{"formula": "silver chromium tantalum sulfide (Ag₂Cr₃TaS₈)", "sg": "R-3m", "case": "neutral Cr vacancy, periodic cell with 28 atoms", "xc": "PBEsol+DMFT", "maximum dynamically screened moment of a d shell in the paramagnetic state [Bohr magnetons]": 3.142, "largest instantaneous d-shell magnetic moment [Bohr magnetons]": 3.362}
{"formula": "V2O3", "sg": "C2/m", "case": "(100) surface, 9.9 Å film", "xc": "PBEsol+DMFT", "maximum dynamically screened moment of a d shell in the paramagnetic state [Bohr magnetons]": 0.647, "largest instantaneous d-shell magnetic moment [Bohr magnetons]": 1.780, "effective mass enhancement": 1.787}
{"formula": "copper chromium tin selenide (CuCrSnSe₄)", "sg": "Imma", "xc": "PBEsol+DMFT", "maximum dynamically screened moment of a d shell in the paramagnetic state [Bohr magnetons]": 3.303, "largest instantaneous d-shell magnetic moment [Bohr magnetons]": 3.513}
{"formula": "indium nickel oxide (InNiO₃)", "sg": "Pnma", "case": "(100) facet, 10.6 Å thick film", "xc": "PBEsol+DMFT", "maximum dynamically screened moment of a d shell in the paramagnetic state [Bohr magnetons]": 1.077, "largest instantaneous d-shell magnetic moment [Bohr magnetons]": 1.479}
{"formula": "intermetallic MgTa₃Fe₈", "sg": "P3m1", "xc": "PBEsol+DMFT", "maximum dynamically screened moment of a d shell in the paramagnetic state [Bohr magnetons]": 0.894, "largest instantaneous d-shell magnetic moment [Bohr magnetons]": 1.995}
{"formula": "rock-salt ZrN", "sg": "Fm-3m", "case": "Pd substituting for Zr, 1 in 16", "xc": "PBEsol+DMFT", "maximum dynamically screened moment of a d shell in the paramagnetic state [Bohr magnetons]": 0.000, "largest instantaneous d-shell magnetic moment [Bohr magnetons]": 0.718}
{"formula": "Co2Ag2Cu", "sg": "C2/m", "case": "(001) surface, 11.0 Å film", "xc": "PBEsol+DMFT", "maximum dynamically screened moment of a d shell in the paramagnetic state [Bohr magnetons]": 1.359, "largest instantaneous d-shell magnetic moment [Bohr magnetons]": 1.764, "effective mass enhancement": 3.854}
{"formula": "CaCrNiAs2", "sg": "I-4m2", "case": "Cu substituting for Cr, 1 in 5", "xc": "PBEsol+DMFT", "maximum dynamically screened moment of a d shell in the paramagnetic state [Bohr magnetons]": 1.796, "largest instantaneous d-shell magnetic moment [Bohr magnetons]": 2.687}
{"formula": "As2 Cr3 O2 Sr2", "sg": "C2", "case": "Si substituting for As, 1 in every 8 substituted", "xc": "PBEsol+DMFT", "maximum dynamically screened moment of a d shell in the paramagnetic state [Bohr magnetons]": 3.633, "largest instantaneous d-shell magnetic moment [Bohr magnetons]": 3.743}
{"formula": "zirconium vanadium indium carbide (Zr₃VIn₂C₂)", "sg": "P3m1", "case": "P substituting for C (next to 3 V and 3 Zr), 1 in every 8 substituted", "xc": "PBEsol+DMFT", "maximum dynamically screened moment of a d shell in the paramagnetic state [Bohr magnetons]": 0.856, "largest instantaneous d-shell magnetic moment [Bohr magnetons]": 2.043}
{"formula": "intermetallic MnGa₄Al", "sg": "I4/mcm", "xc": "PBEsol+DMFT", "maximum dynamically screened moment of a d shell in the paramagnetic state [Bohr magnetons]": 1.256, "largest instantaneous d-shell magnetic moment [Bohr magnetons]": 2.237}
{"formula": "titanium vanadium oxide (Ti₂VO₆)", "sg": "Pnnm", "xc": "PBEsol+DMFT", "maximum dynamically screened moment of a d shell in the paramagnetic state [Bohr magnetons]": 0.960, "largest instantaneous d-shell magnetic moment [Bohr magnetons]": 1.549}
{"formula": "Mn4Co8Si3Ge", "sg": "Pm-3m", "xc": "PBEsol+DMFT", "maximum dynamically screened moment of a d shell in the paramagnetic state [Bohr magnetons]": 3.323, "largest instantaneous d-shell magnetic moment [Bohr magnetons]": 3.518}
{"formula": "NbIr", "sg": "P21/m", "xc": "PBEsol+DMFT", "maximum dynamically screened moment of a d shell in the paramagnetic state [Bohr magnetons]": 0.088, "largest instantaneous d-shell magnetic moment [Bohr magnetons]": 1.712, "effective mass enhancement": 1.065}
{"formula": "intermetallic MoCuAl₄", "sg": "P4/mmm", "case": "W substituting for Mo, 1 in every 4 substituted", "xc": "PBEsol+DMFT", "maximum dynamically screened moment of a d shell in the paramagnetic state [Bohr magnetons]": 0.252, "largest instantaneous d-shell magnetic moment [Bohr magnetons]": 1.803}
{"formula": "TiPd2Zn3", "sg": "P4mm", "xc": "PBEsol+DMFT", "maximum dynamically screened moment of a d shell in the paramagnetic state [Bohr magnetons]": 0.517, "largest instantaneous d-shell magnetic moment [Bohr magnetons]": 1.769, "effective mass enhancement": 1.393}
{"formula": "sodium rhodium sulfide (NaRhS₂)", "sg": "P-3m1", "case": "(11-20) facet, 3.6 Å thick film", "xc": "PBEsol+DMFT", "maximum dynamically screened moment of a d shell in the paramagnetic state [Bohr magnetons]": 0.189, "largest instantaneous d-shell magnetic moment [Bohr magnetons]": 1.312, "effective mass enhancement": 1.129}
{"formula": "niobium cobalt silicide (Nb₂CoSi₂)", "sg": "Immm", "xc": "PBEsol+DMFT", "maximum dynamically screened moment of a d shell in the paramagnetic state [Bohr magnetons]": 0.163, "largest instantaneous d-shell magnetic moment [Bohr magnetons]": 1.724, "effective mass enhancement": 1.235}
{"formula": "3R-GaSe", "case": "vanadium substituting for Ga (site 2 of 2), 7.14% V substitution", "xc": "PBEsol+DMFT", "maximum dynamically screened moment of a d shell in the paramagnetic state [Bohr magnetons]": 2.206, "largest instantaneous d-shell magnetic moment [Bohr magnetons]": 2.508}
{"formula": "iridium nickel selenide (IrNi₃Se₈)", "sg": "P-3m1", "xc": "PBEsol+DMFT", "maximum dynamically screened moment of a d shell in the paramagnetic state [Bohr magnetons]": 0.074, "largest instantaneous d-shell magnetic moment [Bohr magnetons]": 1.082, "effective mass enhancement": 1.109}
{"formula": "Bi3 F16 Fe2 Sb1", "sg": "Cm", "xc": "PBEsol+DMFT", "maximum dynamically screened moment of a d shell in the paramagnetic state [Bohr magnetons]": 3.923, "largest instantaneous d-shell magnetic moment [Bohr magnetons]": 3.933}
{"formula": "C2 Nb4 P1 Si1", "sg": "P-6m2", "case": "Sn substituting for Si, 1 in every 4 substituted", "xc": "PBEsol+DMFT", "maximum dynamically screened moment of a d shell in the paramagnetic state [Bohr magnetons]": 0.094, "largest instantaneous d-shell magnetic moment [Bohr magnetons]": 1.694}
{"formula": "potassium sodium ruthenium oxide (KNaRu₂O₆)", "sg": "C2/c", "xc": "PBEsol+DMFT", "remark": "not the ground state", "maximum dynamically screened moment of a d shell in the paramagnetic state [Bohr magnetons]": 0.710, "largest instantaneous d-shell magnetic moment [Bohr magnetons]": 1.571}
{"formula": "(100)-oriented intermetallic HfCoPt₂ surface", "sg": "I4/mmm", "case": "5.8 Å thick film", "xc": "PBEsol+DMFT", "maximum dynamically screened moment of a d shell in the paramagnetic state [Bohr magnetons]": 1.774, "largest instantaneous d-shell magnetic moment [Bohr magnetons]": 1.926}